First-principles data

lead metagermanate [No. 148]
functional: a calculation of effective masses (r2SCAN on HSE06's structure, without spin-orbit coupling)
mean hole mass in r2SCAN: 1.09 mₑ
density-of-states mass of the electrons: 2.61 mₑ
electron mass in the lightest direction: 0.83 mₑ
electron mass in the heaviest direction: 0.86 mₑ
electrons' distance to the next band at their edge: 1.00 eV
density-of-states mass of the holes: 1.21 mₑ

rock-salt rubidium hydride [No. 225]
functional: a calculation of effective masses (r2SCAN on HSE06's structure, without spin-orbit coupling)
mean hole mass in r2SCAN: 1.13 mₑ
density-of-states mass of the electrons: 1.29 mₑ
electron mass in the lightest direction: 0.50 mₑ
electron mass in the heaviest direction: 0.50 mₑ
electrons' distance to the next band at their edge: 3.51 eV
density-of-states mass of the holes: 3.45 mₑ

NaSi2N3 [No. 44]
functional: a calculation of effective masses (r2SCAN on HSE06's structure, without spin-orbit coupling)
mean hole mass in r2SCAN: 1.33 mₑ
density-of-states mass of the electrons: 0.97 mₑ
electron mass in the lightest direction: 0.41 mₑ
electron mass in the heaviest direction: 2.21 mₑ
electrons' distance to the next band at their edge: 0.24 eV
density-of-states mass of the holes: 2.92 mₑ

PTO [No. 160]
functional: a calculation of effective masses (r2SCAN on HSE06's structure, without spin-orbit coupling)
mean hole mass in r2SCAN: 0.61 mₑ
density-of-states mass of the electrons: 5.15 mₑ
electron mass in the lightest direction: 2.00 mₑ
electron mass in the heaviest direction: 2.28 mₑ
electrons' distance to the next band at their edge: 0.18 eV
density-of-states mass of the holes: 1.54 mₑ

KSi2N3 [No. 36]
functional: a calculation of effective masses (r2SCAN on HSE06's structure, without spin-orbit coupling)
mean hole mass in r2SCAN: 1.04 mₑ
density-of-states mass of the electrons: 1.22 mₑ
electron mass in the lightest direction: 0.45 mₑ
electron mass in the heaviest direction: 0.98 mₑ
electrons' distance to the next band at their edge: 1.66 eV
density-of-states mass of the holes: 1.24 mₑ

Bi2WO6 [Fmm2]
functional: a calculation of effective masses (r2SCAN on HSE06's structure, without spin-orbit coupling)
mean hole mass in r2SCAN: 2.50 mₑ
density-of-states mass of the electrons: 4.17 mₑ
electron mass in the lightest direction: 0.70 mₑ
electrons' distance to the next band at their edge: 0.87 eV
density-of-states mass of the holes: 6.72 mₑ
hole mass in the lightest direction: 1.53 mₑ

LiCuO [No. 139]
functional: a calculation of effective masses (r2SCAN on HSE06's structure, without spin-orbit coupling)
mean hole mass in r2SCAN: 3.85 mₑ
density-of-states mass of the electrons: 1.00 mₑ
electron mass in the lightest direction: 0.61 mₑ
electron mass in the heaviest direction: 0.67 mₑ
electrons' distance to the next band at their edge: 1.32 eV
density-of-states mass of the holes: 3.39 mₑ

HfSnO3 [R-3]
functional: a calculation of effective masses (r2SCAN on HSE06's structure, without spin-orbit coupling)
mean hole mass in r2SCAN: 0.66 mₑ
density-of-states mass of the electrons: 3.55 mₑ
electron mass in the lightest direction: 0.87 mₑ
electron mass in the heaviest direction: 0.92 mₑ
electrons' distance to the next band at their edge: 0.53 eV
density-of-states mass of the holes: 0.65 mₑ

β-gallium nitride
functional: a calculation of effective masses (r2SCAN on HSE06's structure, without spin-orbit coupling)
mean hole mass in r2SCAN: 0.92 mₑ
density-of-states mass of the electrons: 0.18 mₑ
electron mass in the lightest direction: 0.18 mₑ
electron mass in the heaviest direction: 0.18 mₑ
electrons' distance to the next band at their edge: 5.00 eV
density-of-states mass of the holes: 2.92 mₑ
experiment: electron mass 0.15 m_e (zincblende); GaN (wurtzite, P63mc): hole mass 0.8 m_e

ordered Mg0.5Zn0.5O [No. 187]
functional: a calculation of effective masses (r2SCAN on HSE06's structure, without spin-orbit coupling)
mean hole mass in r2SCAN: 1.07 mₑ
density-of-states mass of the electrons: 0.28 mₑ
electron mass in the lightest direction: 0.28 mₑ
electron mass in the heaviest direction: 0.29 mₑ
electrons' distance to the next band at their edge: 5.00 eV
density-of-states mass of the holes: 2.46 mₑ

lead metatantalate [No. 162]
functional: a calculation of effective masses (r2SCAN on HSE06's structure, without spin-orbit coupling)
mean hole mass in r2SCAN: 0.69 mₑ
density-of-states mass of the electrons: 2.64 mₑ
electron mass in the lightest direction: 0.77 mₑ
electron mass in the heaviest direction: 1.13 mₑ
electrons' distance to the next band at their edge: 0.74 eV
density-of-states mass of the holes: 0.68 mₑ

Ba4Hf3PoO12 [No. 127]
functional: a calculation of effective masses (r2SCAN on HSE06's structure, without spin-orbit coupling)
mean hole mass in r2SCAN: 0.24 mₑ
density-of-states mass of the electrons: 1.35 mₑ
electron mass in the lightest direction: 0.36 mₑ
electron mass in the heaviest direction: 12.5 mₑ
electrons' distance to the next band at their edge: 0.02 eV
density-of-states mass of the holes: 0.45 mₑ

Sr2H2S3 [No. 164]
functional: a calculation of effective masses (r2SCAN on HSE06+D3's structure, without spin-orbit coupling)
mean hole mass in r2SCAN: 1.35 mₑ
density-of-states mass of the electrons: 1.23 mₑ
electron mass in the lightest direction: 0.49 mₑ
electron mass in the heaviest direction: 0.56 mₑ
electrons' distance to the next band at their edge: 2.58 eV
density-of-states mass of the holes: 2.18 mₑ

CaZn2P2 [P-3m1]
functional: a calculation of effective masses (r2SCAN on HSE06's structure, without spin-orbit coupling)
mean hole mass in r2SCAN: 0.39 mₑ
density-of-states mass of the electrons: 1.20 mₑ
electron mass in the lightest direction: 0.25 mₑ
electron mass in the heaviest direction: 1.32 mₑ
electrons' distance to the next band at their edge: 2.11 eV
density-of-states mass of the holes: 0.72 mₑ

LiGaO2 [Pna21]
functional: a calculation of effective masses (r2SCAN on HSE06's structure, without spin-orbit coupling)
mean hole mass in r2SCAN: 1.95 mₑ
density-of-states mass of the electrons: 0.42 mₑ
electron mass in the lightest direction: 0.41 mₑ
electron mass in the heaviest direction: 0.45 mₑ
electrons' distance to the next band at their edge: 3.43 eV
density-of-states mass of the holes: 2.46 mₑ

TiSnO3 [No. 148]
functional: a calculation of effective masses (r2SCAN on HSE06's structure, without spin-orbit coupling)
mean hole mass in r2SCAN: 0.59 mₑ
density-of-states mass of the electrons: 5.99 mₑ
electron mass in the lightest direction: 1.72 mₑ
electron mass in the heaviest direction: 1.83 mₑ
electrons' distance to the next band at their edge: 0.32 eV
density-of-states mass of the holes: 0.59 mₑ

IrPS [No. 198]
functional: a calculation of effective masses (r2SCAN on HSE06's structure, without spin-orbit coupling)
mean hole mass in r2SCAN: 0.62 mₑ
density-of-states mass of the electrons: 0.55 mₑ
electron mass in the lightest direction: 0.57 mₑ
electron mass in the heaviest direction: 0.57 mₑ
electrons' distance to the next band at their edge: 1.03 eV
density-of-states mass of the holes: 3.20 mₑ

double perovskite barium magnesium tungstate [No. 225]
functional: a calculation of effective masses (r2SCAN on HSE06's structure, without spin-orbit coupling)
mean hole mass in r2SCAN: 2.27 mₑ
density-of-states mass of the electrons: 2.88 mₑ
electron mass in the lightest direction: 1.19 mₑ
electron mass in the heaviest direction: 1.19 mₑ
electrons' distance to the next band at their edge: 1.13 eV
density-of-states mass of the holes: 7.61 mₑ

RbSbO2 [C2/c]
functional: a calculation of effective masses (r2SCAN on HSE06's structure, without spin-orbit coupling)
mean hole mass in r2SCAN: 3.11 mₑ
density-of-states mass of the electrons: 1.53 mₑ
electron mass in the lightest direction: 0.69 mₑ
electron mass in the heaviest direction: 2.70 mₑ
electrons' distance to the next band at their edge: 1.46 eV
density-of-states mass of the holes: 7.70 mₑ

Li4Zn3O5 [No. 5]
functional: a calculation of effective masses (r2SCAN on HSE06's structure, without spin-orbit coupling)
mean hole mass in r2SCAN: 1.99 mₑ
density-of-states mass of the electrons: 0.42 mₑ
electron mass in the lightest direction: 0.42 mₑ
electron mass in the heaviest direction: 0.44 mₑ
electrons' distance to the next band at their edge: 4.44 eV
density-of-states mass of the holes: 2.00 mₑ

BiGaTeO6 [No. 163]
functional: a calculation of effective masses (r2SCAN on HSE06's structure, without spin-orbit coupling)
mean hole mass in r2SCAN: 0.66 mₑ
density-of-states mass of the electrons: 0.48 mₑ
electron mass in the lightest direction: 0.43 mₑ
electron mass in the heaviest direction: 0.64 mₑ
electrons' distance to the next band at their edge: 1.40 eV
density-of-states mass of the holes: 1.03 mₑ

BiGeSbO6 [No. 149]
functional: a calculation of effective masses (r2SCAN on HSE06's structure, without spin-orbit coupling)
mean hole mass in r2SCAN: 0.64 mₑ
density-of-states mass of the electrons: 0.44 mₑ
electron mass in the lightest direction: 0.37 mₑ
electron mass in the heaviest direction: 0.69 mₑ
electrons' distance to the next band at their edge: 1.68 eV
density-of-states mass of the holes: 1.01 mₑ

thortveitite-type In2Ge2O7 [C2/m]
functional: a calculation of effective masses (r2SCAN on HSE06's structure, without spin-orbit coupling)
mean hole mass in r2SCAN: 3.30 mₑ
density-of-states mass of the electrons: 0.27 mₑ
electron mass in the lightest direction: 0.26 mₑ
electron mass in the heaviest direction: 0.29 mₑ
electrons' distance to the next band at their edge: 4.61 eV
density-of-states mass of the holes: 5.38 mₑ

BaPbGa4O8 [No. 44]
functional: a calculation of effective masses (r2SCAN on HSE06's structure, without spin-orbit coupling)
mean hole mass in r2SCAN: 6.35 mₑ
density-of-states mass of the electrons: 2.82 mₑ
electron mass in the lightest direction: 1.25 mₑ
electron mass in the heaviest direction: 3.12 mₑ
electrons' distance to the next band at their edge: 1.33 eV
density-of-states mass of the holes: 7.42 mₑ

ordered In0.5Al0.5S [No. 122]
functional: a calculation of effective masses (r2SCAN on HSE06's structure, without spin-orbit coupling)
mean hole mass in r2SCAN: 0.67 mₑ
density-of-states mass of the electrons: 1.14 mₑ
electron mass in the lightest direction: 0.44 mₑ
electron mass in the heaviest direction: 0.51 mₑ
electrons' distance to the next band at their edge: 1.09 eV
density-of-states mass of the holes: 1.04 mₑ

K2BaSbH [No. 123]
functional: a calculation of effective masses (r2SCAN on HSE06's structure, without spin-orbit coupling)
mean hole mass in r2SCAN: 0.38 mₑ
density-of-states mass of the electrons: 0.72 mₑ
electron mass in the lightest direction: 0.42 mₑ
electron mass in the heaviest direction: 0.45 mₑ
electrons' distance to the next band at their edge: 0.00 eV
density-of-states mass of the holes: 0.99 mₑ

STO [No. 167]
functional: a calculation of effective masses (r2SCAN on HSE06's structure, without spin-orbit coupling)
mean hole mass in r2SCAN: 1.90 mₑ
density-of-states mass of the electrons: 2.30 mₑ
electron mass in the lightest direction: 0.69 mₑ
electron mass in the heaviest direction: 0.69 mₑ
electrons' distance to the next band at their edge: 0.00 eV
density-of-states mass of the holes: 6.07 mₑ
experiment: SrTiO3 (phase not stated): electron mass 5 m_e (1.4e+20 carriers per cm³, 0.3 to 4 K, density-of-states, all ellipsoids, n-type, electronic heat capacity)

MgBe2As2 [No. 164]
functional: a calculation of effective masses (r2SCAN on HSE06's structure, without spin-orbit coupling)
mean hole mass in r2SCAN: 0.59 mₑ
density-of-states mass of the electrons: 0.50 mₑ
electron mass in the lightest direction: 0.24 mₑ
electron mass in the heaviest direction: 0.37 mₑ
electrons' distance to the next band at their edge: 5.00 eV
density-of-states mass of the holes: 1.04 mₑ

Sr2BiNbO6 [No. 7]
functional: a calculation of effective masses (r2SCAN on HSE06's structure, without spin-orbit coupling)
mean hole mass in r2SCAN: 1.14 mₑ
density-of-states mass of the electrons: 1.38 mₑ
electron mass in the lightest direction: 0.81 mₑ
electron mass in the heaviest direction: 2.59 mₑ
electrons' distance to the next band at their edge: 0.22 eV
density-of-states mass of the holes: 1.94 mₑ

BaSrTiO4 [No. 107]
functional: a calculation of effective masses (r2SCAN on HSE06's structure, without spin-orbit coupling)
mean hole mass in r2SCAN: 2.06 mₑ
density-of-states mass of the electrons: 2.00 mₑ
electron mass in the lightest direction: 0.47 mₑ
electrons' distance to the next band at their edge: 0.93 eV
density-of-states mass of the holes: 6.40 mₑ
hole mass in the lightest direction: 1.51 mₑ

YHfTaO6 [No. 15]
functional: a calculation of effective masses (r2SCAN on HSE06's structure, without spin-orbit coupling)
mean hole mass in r2SCAN: 1.22 mₑ
density-of-states mass of the electrons: 1.72 mₑ
electron mass in the lightest direction: 1.17 mₑ
electron mass in the heaviest direction: 10.93 mₑ
electrons' distance to the next band at their edge: 0.55 eV
density-of-states mass of the holes: 1.81 mₑ

CaZn3O4 [No. 121]
functional: a calculation of effective masses (r2SCAN on HSE06's structure, without spin-orbit coupling)
mean hole mass in r2SCAN: 3.04 mₑ
density-of-states mass of the electrons: 0.29 mₑ
electron mass in the lightest direction: 0.30 mₑ
electron mass in the heaviest direction: 0.30 mₑ
electrons' distance to the next band at their edge: 3.61 eV
density-of-states mass of the holes: 3.34 mₑ